Computed values

## MoSeTe in Cm, #8, -1% biaxial strain in the (100) plane
r2SCAN+rVV10 results
E_strain: 2.909 meV per atom
average in-plane stress (tensile positive): -1.898 GPa

## SrZnSi in Pnma, #62
GGA-PBEsol results
crystallographic density Dx: 4.724 g/cc
mean nearest-neighbour distance: 2.761 Å
lattice constant a: 7.571 Å
length of lattice vector b: 4.485 Å
length of lattice vector c: 7.499 Å
avg. NN distance at the Zn site (4 neighbors): 2.659 Å
observed: SrZnSi (Ni2In type, P63/mmc): density 4.13 g/cm³ (direct density measurement)

## C14H8S6 in P21/c, #14
DD-RSH-CAM results
calculated minimum direct band gap: 2.882 eV

## ordered CdS0.25Se0.5Te0.25 in P-4m2, #115, +0.5% uniaxial strain along [001]
r²SCAN results
atomic volume: 29 Å^3/atom

## C4H9Cl2F3O3PTeSb in P21/c, #14
r2SCAN+D3(BJ)-ATM results
hole effective mass (harmonic mean over directions): 3.680 m0

## HgMoF6 in P63/mmc, #194
HSEsol results
calculated band gap Eg: 0.8 eV

## Zr3PtNiZnAl3 in P-6, #174
MS2 results
remark: doubtful: it includes the strain energy of another functional's geometry
heat of formation: -0.7 eV atom⁻¹

## AgGaSeSO8 in C2/m, #12, C2/m order with 100% unlike pairs
HSE results
calculated band gap Eg: 3.6 eV

## CrTi2HfC2N2 in Cm, #8, Cm order with 29% unlike pairs
GGA-PBEsol results
near-Fermi-level density of states (DOS, window half-width ≈ 0.4 eV): 0.351 states/eV per atom
spin polarization near the Fermi level: 0.33 %
maximum spin magnetic moment on a single atom: 1.857 μB

## CSn4 in I41/amd, #141
r²SCAN results
atomic volume: 27 Å^3/atom

## Cd3Hg4SSe6 in Cm, #8
PET-MAD-S 1.6 (machine-learned potential) results
lowest zone-center optical phonon frequency (negative if imaginary): 18.66 1/cm

## Hg3Be5S7Se in P3m1, #156, +2.4% biaxial strain in the (10-10) plane
HSE results
atomic volume: 19 Å^3/atom

## ordered Ba0.75Sr0.25CuO2 in Cm, #8, +1% biaxial strain in the (010) plane
r²SCAN results
longest Cu bond length in the first coordination shell: 2.020 Å
εzz (z normal to the (010) plane): -0.667 %

## SrMg3PbN4 in Cm, #8, -1.5% uniaxial strain along [001]
PET-OMat-S (machine-learned potential) results
atomic volume: 15 Å^3/atom

## ordered Ga0.5Al0.5Sb0.5As0.5 in Pmm2, #25
HSEsol results
calculated minimum direct band gap: 0.898 eV
median of the energy distribution of optical transitions: 4.211 eV

## YRhH6 in R-3m, #166, -3% uniaxial strain along [0001]
PBE0 results
calculated band gap Eg: 2.7 eV

## Mg3Pd4Pb2 in P-3m1, #164
GGA-PBEsol results
near-Fermi-level density of states (DOS, window half-width ≈ 0.2 eV): 0.303 states/eV per atom

## WRu3CoSi5 in P4mm
MACE-MPA-0 (machine-learned potential) results
atomic volume: 13 Å^3/atom

## spinel CuRh2S4 in Fd-3m
MACE-MPA-0 (machine-learned potential) results
heat of formation: -0.5 eV atom⁻¹

## CeNiAlGa3 in Cmcm, #63
r²SCAN results
near-Fermi-level density of states (DOS, window half-width ≈ 0.4 eV): 1.304 states/eV per atom

## CsRb3Gd4O8 in R-3m
GGA-PBEsol results
heat of formation: -2.7 eV atom⁻¹

## K2CdTiO4 in I-4, #82
r²SCAN results
atomic volume: 17 Å^3/atom

## NbMoWReSe8 in Pmm2, -0.75% biaxial strain in the (010) plane
rVV10 results
atomic volume: 21 Å^3/atom

## CsTlHg2Sb2 in P-3m1, #164
MACE-MPA-0 (machine-learned potential) results
lowest zone-center optical phonon frequency (negative if imaginary): 24.12 1/cm

## InGaAl4Sb2As4 in C2/m, #12
HSE results
calculated band gap Eg: 0.0 eV

## lithium hexafluoromolybdate(IV) (Li2MoF6) in P312, #149
MS-B86bl results
heat of formation: -2.5 eV atom⁻¹

## Cu2B2S3Se in P1
PET-OMAD-S (machine-learned potential) results
heat of formation: -0.3 eV atom⁻¹

## Ba2ZnAl in Imm2, #44, -0.75% biaxial strain in the (100) plane
r²SCAN results
remark: doubtful: the k-mesh, or the interpolation on it, may be too coarse
near-Fermi-level density of states (DOS, window half-width ≈ 0.2 eV): 0.734 states/eV per atom
average electron speed at the Fermi level: 3.829 10⁵ m/s
E_strain: 0.763 meV per atom

## La2OsRhSi4 in Amm2, #38, +1% uniaxial strain along [100]
r²SCAN results
lattice constant a: 4.175 Å
length of lattice vector b: 4.262 Å
length of lattice vector c: 17.23 Å
crystallographic density Dx: 7.402 g/cc
mean nearest-neighbour distance: 2.598 Å
shortest Os–neighbor distance in the first coordination shell: 2.383 Å

## AgCuHgGeTe4 in C2, #5, C2 order
N12 results
remark: doubtful: it includes the strain energy of another functional's geometry
energy relative to the ordered I-4 structure: 65.12 meV per atom

## BeNa2GeS4 in I-4, #82
HSE results
atomic volume: 21 Å^3/atom

## ordered HfSn0.5Ge0.5O4 in Cmmm, #65
r²SCAN results
CBM effective mass: 0.37 m0